Computed values

LiCaSb in Pnma by HSE12 -> calculated lowest direct bandgap 1.310 eV, median energy of optical excitations 3.968 eV